DFT results

Q: What does HSE06 give for As substituting for N in β-trisilicon tetranitride (charge +1, spin 1/2, on the N site with 3 Si at a mean 1.73 Å, about C3h symmetry, nucleus: N with 3 Si at 1.77 Å, 2.79 Å from the atom with the most spin, mean of 2 alike) (remark: this charge is never the stable one)?
A: The smallest-magnitude principal value of the ¹⁴N hyperfine tensor is 13.3 MHz, the ¹⁴N A-tensor eigenvalue of intermediate magnitude is 13.3 MHz, the largest-magnitude principal value of the ¹⁴N hyperfine tensor is 31.5 MHz and the core spin-polarisation contribution to the ¹⁴N Fermi contact term is -5.85 MHz.